Simulation summary

C₂H₂ adsorbate on W(110) by optB88-vdW//rev-vdW-DF2 (remark: the same calculation in rev-vdW-DF2 missed its lab check on binding energies) -> harmonic-oscillator adsorption free energy at 10 Pa, 200 °C -3.06 eV, harmonic-oscillator adsorption free energy at 10 Pa, 300 °C -2.80 eV, harmonic-oscillator adsorption free energy at 10 Pa, 400 °C -2.54 eV
AlBr adsorbate on Mo(110) by rev-vdW-DF2 (remark: this method missed its lab check on binding energies; some starts fell apart, so it may be short-lived) -> harmonic-oscillator adsorption free energy at 10 Pa, 200 °C -1.54 eV, harmonic-oscillator adsorption free energy at 10 Pa, 300 °C -1.30 eV, harmonic-oscillator adsorption free energy at 10 Pa, 400 °C -1.07 eV
H₂ on the Al/Rh-terminated (110) surface of RhAl by rev-vdW-DF2 (remark: this method missed its lab check on binding energies) -> harmonic-oscillator adsorption free energy at 10 Pa, 200 °C 0.44 eV, harmonic-oscillator adsorption free energy at 10 Pa, 300 °C 0.63 eV, harmonic-oscillator adsorption free energy at 10 Pa, 400 °C 0.83 eV
chd adsorbed on Si-terminated Mo3Si(110), chd: 1,3-cyclohexadiene by rev-vdW-DF2 (remark: this method missed its lab check on binding energies) -> harmonic-oscillator adsorption free energy at 10 Pa, 200 °C -0.03 eV, harmonic-oscillator adsorption free energy at 10 Pa, 300 °C 0.26 eV, harmonic-oscillator adsorption free energy at 10 Pa, 400 °C 0.54 eV
SiF₂ surface species on C54-TiSi₂(131) with Si and Ti in the outermost layer (axis lengths a < b < c) by r2SCAN+rVV10//rev-vdW-DF2 (remark: the same calculation in rev-vdW-DF2 missed its lab check on binding energies) -> harmonic-oscillator adsorption free energy at 10 Pa, 200 °C -1.67 eV, harmonic-oscillator adsorption free energy at 10 Pa, 300 °C -1.41 eV, harmonic-oscillator adsorption free energy at 10 Pa, 400 °C -1.15 eV
BH₂Cl adsorbate on Ru(0001) by optB88-vdW//rev-vdW-DF2 (remark: the same calculation in rev-vdW-DF2 missed its lab check on binding energies) -> harmonic-oscillator adsorption free energy at 10 Pa, 200 °C -1.18 eV, harmonic-oscillator adsorption free energy at 10 Pa, 300 °C -0.91 eV, harmonic-oscillator adsorption free energy at 10 Pa, 400 °C -0.65 eV
CH₃CN on the Ni/Si-terminated (111) surface of NiSi by r2SCAN+rVV10//rev-vdW-DF2 (remark: the same calculation in rev-vdW-DF2 missed its lab check on binding energies) -> harmonic-oscillator adsorption free energy at 10 Pa, 200 °C -0.78 eV, harmonic-oscillator adsorption free energy at 10 Pa, 300 °C -0.51 eV, harmonic-oscillator adsorption free energy at 10 Pa, 400 °C -0.23 eV
CHCOH adsorbed on Co(0001) by r2SCAN+rVV10//rev-vdW-DF2 (remark: the same calculation in rev-vdW-DF2 missed its lab check on binding energies) -> harmonic-oscillator adsorption free energy at 10 Pa, 200 °C -2.11 eV, harmonic-oscillator adsorption free energy at 10 Pa, 300 °C -1.83 eV, harmonic-oscillator adsorption free energy at 10 Pa, 400 °C -1.56 eV
CO2 adsorbed on Sc/Si-terminated ScSi(010) (axes c < a < b) by r2SCAN+rVV10//rev-vdW-DF2 (remark: the same calculation in rev-vdW-DF2 missed its lab check on binding energies; the program warned about an electronic state) -> harmonic-oscillator adsorption free energy at 10 Pa, 200 °C -1.26 eV, harmonic-oscillator adsorption free energy at 10 Pa, 300 °C -1.01 eV, harmonic-oscillator adsorption free energy at 10 Pa, 400 °C -0.76 eV
SiI₂ on the Si/Ti-terminated (0001) surface of Ti₅Si₃ by r2SCAN+rVV10//rev-vdW-DF2 (remark: the same calculation in rev-vdW-DF2 missed its lab check on binding energies; run without spin, with rev-vdW-DF2's change with spin added; the program warned about an electronic state; some starts fell apart, so it may be short-lived) -> harmonic-oscillator adsorption free energy at 10 Pa, 200 °C -2.86 eV, harmonic-oscillator adsorption free energy at 10 Pa, 300 °C -2.59 eV, harmonic-oscillator adsorption free energy at 10 Pa, 400 °C -2.32 eV
CH₃NH₂ adsorbed on the (101̄2) facet of TaSi₂ with Si as the terminating layer by optB88-vdW//rev-vdW-DF2 (remark: the same calculation in rev-vdW-DF2 missed its lab check on binding energies) -> harmonic-oscillator adsorption free energy at 10 Pa, 200 °C 0.25 eV, harmonic-oscillator adsorption free energy at 10 Pa, 300 °C 0.50 eV, harmonic-oscillator adsorption free energy at 10 Pa, 400 °C 0.75 eV
CH3CCH adsorbed on Co/Si-terminated CoSi2(110) by r2SCAN+rVV10//rev-vdW-DF2 (remark: the same calculation in rev-vdW-DF2 missed its lab check on binding energies) -> harmonic-oscillator adsorption free energy at 10 Pa, 200 °C -1.50 eV, harmonic-oscillator adsorption free energy at 10 Pa, 300 °C -1.22 eV, harmonic-oscillator adsorption free energy at 10 Pa, 400 °C -0.95 eV
MoCl₄ adsorbate on the silicon-terminated (112) face of tetragonal-phase MoSi₂ by r2SCAN+rVV10//rev-vdW-DF2 (remark: the same calculation in rev-vdW-DF2 missed its lab check on binding energies) -> harmonic-oscillator adsorption free energy at 10 Pa, 200 °C -1.32 eV, harmonic-oscillator adsorption free energy at 10 Pa, 300 °C -1.04 eV, harmonic-oscillator adsorption free energy at 10 Pa, 400 °C -0.77 eV
CH3CCC(CH3)O adsorbed on Al/Ni-terminated NiAl(110) by RPBE//rev-vdW-DF2 (remark: the same calculation in rev-vdW-DF2 missed its lab check on binding energies) -> harmonic-oscillator adsorption free energy at 10 Pa, 200 °C 0.28 eV, harmonic-oscillator adsorption free energy at 10 Pa, 300 °C 0.59 eV, harmonic-oscillator adsorption free energy at 10 Pa, 400 °C 0.91 eV
SiH₄* on Si-terminated TiSi(210) (cell axes b < c < a) by optB88-vdW//rev-vdW-DF2 (remark: the same calculation in rev-vdW-DF2 missed its lab check on binding energies) -> harmonic-oscillator adsorption free energy at 10 Pa, 200 °C 0.15 eV, harmonic-oscillator adsorption free energy at 10 Pa, 300 °C 0.39 eV, harmonic-oscillator adsorption free energy at 10 Pa, 400 °C 0.63 eV
CH₃CHCH₂ adsorbed on Ni-terminated δ-Ni₂Si(100) (axes b < a < c) by optB88-vdW//rev-vdW-DF2 (remark: the same calculation in rev-vdW-DF2 missed its lab check on binding energies) -> harmonic-oscillator adsorption free energy at 10 Pa, 200 °C -0.09 eV, harmonic-oscillator adsorption free energy at 10 Pa, 300 °C 0.16 eV, harmonic-oscillator adsorption free energy at 10 Pa, 400 °C 0.42 eV
Al(N(CH₃)₂)3 on Al-terminated Al₃Ta(110) by rev-vdW-DF2 (remark: this method missed its lab check on binding energies) -> harmonic-oscillator adsorption free energy at 10 Pa, 200 °C -1.38 eV, harmonic-oscillator adsorption free energy at 10 Pa, 300 °C -1.06 eV, harmonic-oscillator adsorption free energy at 10 Pa, 400 °C -0.74 eV
I adatom on Ir(111) by optB88-vdW//rev-vdW-DF2 (remark: the same calculation in rev-vdW-DF2 missed its lab check on binding energies) -> harmonic-oscillator adsorption free energy at 10 Pa, 200 °C -2.00 eV, harmonic-oscillator adsorption free energy at 10 Pa, 300 °C -1.79 eV, harmonic-oscillator adsorption free energy at 10 Pa, 400 °C -1.58 eV
CH₂CCH₂ adsorbate on an ε-TaN(101̄1) slab with N termination by r2SCAN+rVV10//rev-vdW-DF2 (remark: the same calculation in rev-vdW-DF2 missed its lab check on binding energies) -> harmonic-oscillator adsorption free energy at 10 Pa, 200 °C -2.49 eV, harmonic-oscillator adsorption free energy at 10 Pa, 300 °C -2.20 eV, harmonic-oscillator adsorption free energy at 10 Pa, 400 °C -1.92 eV
Al(CH₃CH(CH₂)CH₃)I2 adspecies on the Al-terminated (110) surface of Al₃Ti by rev-vdW-DF2 (remark: this method missed its lab check on binding energies; an adsorbate has partly split; some starts fell apart, so it may be short-lived) -> harmonic-oscillator adsorption free energy at 10 Pa, 200 °C -0.73 eV, harmonic-oscillator adsorption free energy at 10 Pa, 300 °C -0.44 eV, harmonic-oscillator adsorption free energy at 10 Pa, 400 °C -0.16 eV
AlH(CH₃)₂ adsorbate on Al-terminated γ-TiAl (110) by optB88-vdW//rev-vdW-DF2 (remark: the same calculation in rev-vdW-DF2 missed its lab check on binding energies) -> harmonic-oscillator adsorption free energy at 10 Pa, 200 °C -0.14 eV, harmonic-oscillator adsorption free energy at 10 Pa, 300 °C 0.13 eV, harmonic-oscillator adsorption free energy at 10 Pa, 400 °C 0.40 eV
AlH(N(CH₃)₂)2* on Al/Sc-terminated Al₃Sc(111) by r2SCAN+rVV10//rev-vdW-DF2 (remark: the same calculation in rev-vdW-DF2 missed its lab check on binding energies) -> harmonic-oscillator adsorption free energy at 10 Pa, 200 °C -0.81 eV, harmonic-oscillator adsorption free energy at 10 Pa, 300 °C -0.52 eV, harmonic-oscillator adsorption free energy at 10 Pa, 400 °C -0.24 eV
AlHI₂ adsorbate on Cu(111) by r2SCAN+rVV10//rev-vdW-DF2 (remark: the same calculation in rev-vdW-DF2 missed its lab check on binding energies) -> harmonic-oscillator adsorption free energy at 10 Pa, 200 °C -1.45 eV, harmonic-oscillator adsorption free energy at 10 Pa, 300 °C -1.20 eV, harmonic-oscillator adsorption free energy at 10 Pa, 400 °C -0.94 eV
PtO2 adsorbed on Pt(111) by RPBE//rev-vdW-DF2 (remark: the same calculation in rev-vdW-DF2 missed its lab check on binding energies) -> harmonic-oscillator adsorption free energy at 10 Pa, 200 °C -0.44 eV, harmonic-oscillator adsorption free energy at 10 Pa, 300 °C -0.18 eV, harmonic-oscillator adsorption free energy at 10 Pa, 400 °C 0.09 eV
Ni(tmeda)Cl2 adsorbed on Ni(111), tmeda: tetramethylethylenediamine by rev-vdW-DF2 (remark: this method missed its lab check on binding energies; some starts fell apart, so it may be short-lived) -> harmonic-oscillator adsorption free energy at 10 Pa, 200 °C -0.94 eV, harmonic-oscillator adsorption free energy at 10 Pa, 300 °C -0.69 eV, harmonic-oscillator adsorption free energy at 10 Pa, 400 °C -0.43 eV
SiCl₃N(CH₃)₂ adsorbed on Si-terminated IrSi(011) (axes b < a < c) by r2SCAN+rVV10//rev-vdW-DF2 (remark: the same calculation in rev-vdW-DF2 missed its lab check on binding energies) -> harmonic-oscillator adsorption free energy at 10 Pa, 200 °C 0.17 eV, harmonic-oscillator adsorption free energy at 10 Pa, 300 °C 0.47 eV, harmonic-oscillator adsorption free energy at 10 Pa, 400 °C 0.76 eV
CH₂CHCHCO adsorbate on Rh(211) by r2SCAN+rVV10//rev-vdW-DF2 (remark: the same calculation in rev-vdW-DF2 missed its lab check on binding energies; the slab's lower magnetic state isn't used) -> harmonic-oscillator adsorption free energy at 10 Pa, 200 °C -2.19 eV, harmonic-oscillator adsorption free energy at 10 Pa, 300 °C -1.89 eV, harmonic-oscillator adsorption free energy at 10 Pa, 400 °C -1.59 eV
CH₃Br adsorbed on the (101̄2) facet of NbSi₂ with Si as the terminating layer by optB88-vdW//rev-vdW-DF2 (remark: the same calculation in rev-vdW-DF2 missed its lab check on binding energies) -> harmonic-oscillator adsorption free energy at 10 Pa, 200 °C 0.59 eV, harmonic-oscillator adsorption free energy at 10 Pa, 300 °C 0.81 eV, harmonic-oscillator adsorption free energy at 10 Pa, 400 °C 1.02 eV
AlH2(EtCp) adsorbed on Al-terminated RuAl(100) by RPBE//rev-vdW-DF2 (remark: the same calculation in rev-vdW-DF2 missed its lab check on binding energies) -> harmonic-oscillator adsorption free energy at 10 Pa, 200 °C -0.02 eV, harmonic-oscillator adsorption free energy at 10 Pa, 300 °C 0.28 eV, harmonic-oscillator adsorption free energy at 10 Pa, 400 °C 0.58 eV
CH3OH adsorbed on Ru/Si-terminated CsCl-type RuSi(110) by optB88-vdW//rev-vdW-DF2 (remark: the same calculation in rev-vdW-DF2 missed its lab check on binding energies) -> harmonic-oscillator adsorption free energy at 10 Pa, 200 °C 0.58 eV, harmonic-oscillator adsorption free energy at 10 Pa, 300 °C 0.81 eV, harmonic-oscillator adsorption free energy at 10 Pa, 400 °C 1.04 eV
CH₂CCH₂(ads) on β-Mo₂N(001) (Mo/N-term.) by r2SCAN+rVV10//rev-vdW-DF2 (remark: the same calculation in rev-vdW-DF2 missed its lab check on binding energies) -> harmonic-oscillator adsorption free energy at 10 Pa, 200 °C -1.92 eV, harmonic-oscillator adsorption free energy at 10 Pa, 300 °C -1.64 eV, harmonic-oscillator adsorption free energy at 10 Pa, 400 °C -1.37 eV
PtF₆ adsorbed on Si-terminated PtSi(011) (axes b < a < c) by rev-vdW-DF2 (remark: this method missed its lab check on binding energies; some starts fell apart, so it may be short-lived) -> harmonic-oscillator adsorption free energy at 10 Pa, 200 °C -5.14 eV, harmonic-oscillator adsorption free energy at 10 Pa, 300 °C -4.89 eV, harmonic-oscillator adsorption free energy at 10 Pa, 400 °C -4.64 eV